## cubic Sn3PbS4 in Pm-3m
vdW-DF2 results
compression modulus: 43 GPa